We ran HSE06 hybrid DFT on a tin atom occupying a silicon lattice site (Sn_Si) in Mg2Si [Fm-3m] (1 of 16 replaced) and found that its substitutional energy is 0.02 eV.